{"formula": "Li₅I₂Br₃", "sg": "#139", "xc": "r2SCAN", "high-frequency relative permittivity": 3.46}
{"formula": "K₂SeS₂", "sg": "#36", "xc": "r2SCAN", "high-frequency relative permittivity": 4.57}
{"formula": "lead(II) sulfide (PbS)", "sg": "#141", "xc": "r2SCAN", "high-frequency relative permittivity": 12.13, "observed": "PbS (cubic, Fm-3m): electronic permittivity = 17"}
{"formula": "Li₃YB₂O₆", "sg": "#14", "xc": "r2SCAN", "high-frequency relative permittivity": 2.82, "wavenumber of the lowest optical phonon at the Γ point [cm-1]": 86, "highest phonon frequency at Γ with the non-analytical term correction [cm-1]": 1390, "mean wavenumber of the polar vibrational modes [cm-1]": 179}